transition-state theory on rev-vdW-DF2//r2SCAN+rVV10 predicts that the reaction O-[C3H9Si]* + MoCl5 → O-MoCl4* + [C3H9Si]Cl at a full inhibitor layer of (dimethylamino)trimethylsilane (bound by SiMe3(NMe2) + H* → SiC3H9* + C2H7N; 3.4 per nm²), less one molecule per cell, on amorphous TiO<sub>2</sub> film surface with an areal OH density of 4.1/nm² (A = 1.46 nm², P = 10 Pa) (remark: not checked against measurements; from a constrained structure, not a true saddle; one patch of a glass that a learned potential made; the separated products may be too high; the true top may be higher; with estimated vibrations) has a log10 of the net rate per site in s⁻¹ at 250 °C, ignoring competing reactions of 2.7, a log10 of the net rate per site in s⁻¹ at 400 °C, ignoring competing reactions of 1.7 and a log10 of the net rate per site in s⁻¹ at 550 °C, ignoring competing reactions of 1.2.

LAK on r2SCAN geometries gives an O atom (bonded to 2 Ga and 1 Zn; 2.68 Å from the defect) at an O vacancy holding two H (charge 0; as two H on metals; the missing O was bonded to 2 In, 1 Ga and 1 Zn; nearest metals In at 2.1 Å, Zn at 2.2 Å, Ga at 2.3 Å, In at 2.6 Å and Zn at 3.0 Å) in InGaZnO<sub>4</sub> with an amorphous structure (remark: such values missed their lab check; a learned potential made the glass) a ¹⁷O QCC (C_Q) of 5.31 MHz.